Calculated properties

the gas-phase reaction HfCpEt3 → HfCpEt2 + Et; a collision-limit estimate on ωB97M-V//PBE0-D3(BJ) (remark: not checked against measurements); log10(k∞,max/s⁻¹) at 200 °C -14.5; log10(k∞,max/s⁻¹) at 300 °C -8.5; log10(k∞,max/s⁻¹) at 400 °C -4.3
gas-phase reaction YCl2(NEtMe) → YCl2 + NEtMe; a collision-limit estimate on ωB97M-V//PBE0-D3(BJ) (remark: not checked against measurements); log10(k∞,max/s⁻¹) at 200 °C -21.4; log10(k∞,max/s⁻¹) at 300 °C -14.2; log10(k∞,max/s⁻¹) at 400 °C -9.2
the gas-phase reaction WOCl4 → WCl4 + O; a collision-limit estimate on PBE0-D3(BJ) (remark: not checked against measurements); log10(k∞,max/s⁻¹) at 200 °C -44.8; log10(k∞,max/s⁻¹) at 300 °C -34.0; log10(k∞,max/s⁻¹) at 400 °C -26.3
gas-phase reaction GaH3 → GaH2 + H; a collision-limit estimate on ωB97M(2)//PBE0-D3(BJ) (remark: not checked against measurements); log10(k∞,max/s⁻¹) at 200 °C -20.5; log10(k∞,max/s⁻¹) at 300 °C -13.9; log10(k∞,max/s⁻¹) at 400 °C -9.3
gas-phase reaction VOCl3 → VOCl2 + Cl; a collision-limit estimate on PBE0-D3(BJ) (remark: not checked against measurements); log10(k∞,max/s⁻¹) at 200 °C -17.0; log10(k∞,max/s⁻¹) at 300 °C -11.0; log10(k∞,max/s⁻¹) at 400 °C -6.8
gas-phase reaction Fe(Me-amd)3 → Fe(Me-amd)2 + Me-amd, Me-amd: N,N'-dimethylacetamidinato; a collision-limit estimate on ωB97M-V//PBE0-D3(BJ) (remark: not checked against measurements; a ground state's spin is unsure); log10(k∞,max/s⁻¹) at 200 °C 0.5; log10(k∞,max/s⁻¹) at 300 °C 3.9; log10(k∞,max/s⁻¹) at 400 °C 6.3
gas-phase reaction GaF2 → GaF + F; a collision-limit estimate on CCSD(T)//PBE0-D3(BJ) (remark: not checked against measurements); log10(k∞,max/s⁻¹) at 200 °C -14.2; log10(k∞,max/s⁻¹) at 300 °C -9.0; log10(k∞,max/s⁻¹) at 400 °C -5.4
the gas-phase reaction GaCl2(NMe2) → GaCl(NMe2) + Cl; a collision-limit estimate on PBE0-D3(BJ) (remark: not checked against measurements); log10(k∞,max/s⁻¹) at 200 °C -28.8; log10(k∞,max/s⁻¹) at 300 °C -20.8; log10(k∞,max/s⁻¹) at 400 °C -15.2
gas-phase reaction NbF4(OtBu) → NbF4 + OtBu; a collision-limit estimate on PBE0-D3(BJ) (remark: not checked against measurements); log10(k∞,max/s⁻¹) at 200 °C -23.0; log10(k∞,max/s⁻¹) at 300 °C -15.5; log10(k∞,max/s⁻¹) at 400 °C -10.3
gas-phase reaction [AlH2(OtBu)]2 → 2 AlH2(OtBu); a collision-limit estimate on CCSD(T)//PBE0-D3(BJ) (remark: not checked against measurements); log10(k∞,max/s⁻¹) at 200 °C -7.8; log10(k∞,max/s⁻¹) at 300 °C -2.8; log10(k∞,max/s⁻¹) at 400 °C 0.7
gas-phase reaction [LaI3]2 → 2 LaI3; a collision-limit estimate on r²SCAN-D4//PBE0-D3(BJ) (remark: not checked against measurements); log10(k∞,max/s⁻¹) at 200 °C -0.7; log10(k∞,max/s⁻¹) at 300 °C 2.9; log10(k∞,max/s⁻¹) at 400 °C 5.4
gas-phase reaction ZrCp(NMe2)3 → Zr(NMe2)3 + Cp; a collision-limit estimate on PBE0-D3(BJ) (remark: not checked against measurements); log10(k∞,max/s⁻¹) at 200 °C -22.8; log10(k∞,max/s⁻¹) at 300 °C -15.3; log10(k∞,max/s⁻¹) at 400 °C -10.0